DFT results

With the mean of r2SCAN and BEEF-vdW, we obtain for the rhodium (111) surface with adsorbed O from an O$_{2}$ exposure of 6 × 10⁻⁶ Torr·s at 450 K a chemisorption energy of the last oxygen atoms added of -1.83 eV and an adsorption energy averaged over all adsorbed O atoms of -1.85 eV.